DFT results

We ran HSE on the Mg-Si pair (Mg_Hf–Si_Hf) in hafnium oxide [No. 29] (charge -1, spin 1/2, about C1 symmetry, nucleus: O with 1 Mg at 2.03 Å and 2 Hf at 2.04 to 2.11 Å, 2.98 Å from the atom with the most spin) (remark: this charge is never the stable one; the electron may be partly the host's own) and found that its ¹⁷O principal hyperfine coupling constant (smallest in magnitude) is -1.30 MHz, its intermediate-magnitude principal value of the ¹⁷O hyperfine tensor is -1.36 MHz, its ¹⁷O HFC principal value A_ii (greatest in magnitude) is -11.3 MHz and its core-polarisation term of the isotropic ¹⁷O HFCC is 2.59 MHz.
We ran HSE on C on O's site next to Mg on Zr's site in monoclinic ZrO2 [P21/c] (charge 0, spin 1, on the O site with 3 Zr at a mean 2.09 Å, about C1 symmetry, nucleus: O with 3 Zr at 2.03 to 2.13 Å, 2.76 Å from the atom with the most spin) and found that its ¹⁷O principal hyperfine coupling constant (smallest in magnitude) is -4.41 MHz, its intermediate-magnitude principal value of the ¹⁷O hyperfine tensor is -4.69 MHz, its ¹⁷O HFC principal value A_ii (greatest in magnitude) is -12.6 MHz and its core-polarisation term of the isotropic ¹⁷O HFCC is 1.99 MHz.